First-principles data

PBEsol predicts that the As_Bi defect in tetragonal scheelite BVO (I4_1/a) (sublattice concentration 1/4) has a calculated largest gap near EF of 2.037 eV and a calculated occupied-unoccupied gap of 2.037 eV.

HSE06 predicts that a (101)-oriented tetragonal Ti3Nb2Ru5 surface (P4/mmm) (slab thickness = 6.0 Å) has a calculated band gap of 0.00 eV.

HISS gives a (10-10)-oriented trigonal Sr2MgS3 surface (P-3m1) (slab thickness = 3.5 Å) an IP of 4.39 eV.

r2SCAN gives the V_Al⁰ defect (12-fold site) in monoclinic ZrFe4Al8 (C2/m) (26-atom cell, chemical potentials of the pure elements) a formation energy E_f of 2.57 eV.

rVV10 gives Ta3Re3S11Cl (P1) (middle pair) a N(E) within ~0.4 eV of EF of 0.297 states/eV per atom.

BEEF-vdW predicts that a (001)-oriented monoclinic nickel metasilicate surface (C2/c) (slab thickness = 9.7 Å) has a total magnetic moment per atom of 0.40 μB per atom.

HSE06 predicts that a (010)-oriented orthorhombic Sc2WBiO8 surface (Cmmm) (slab thickness = 10.3 Å) has a workfunction of 6.12 eV.

SOGGA gives a (100)-oriented tetragonal MgAc2O4 surface (I4/mmm) (slab thickness = 3.9 Å) an IP of 4.11 eV.